Simulation summary

Task: estimate the rev-vdW-DF2//r2SCAN+rVV10 result for the reaction O-H* + MoF6 → O-MoF5* + HF at a full inhibitor layer of butylphosphonic acid (bound by BuPO3H2 + OH* → PC4H10O3* + H2O; 3.4 per nm²) on a-SiO$_{2}$ with a surface OH coverage of 4.1 per nm² (1.45 nm² supercell) (remark: not checked against measurements; one patch of a glass that a learned potential made; the slab has a lower form).
Answer: E$_{TS}$ − E(separated reactants) 2.11 eV, energy barrier with respect to the adsorbed state 2.62 eV, ΔE$_{rxn}$ (separated reactants → adsorbed products) 1.60 eV and overall reaction energy, separated reactants to separated products 1.51 eV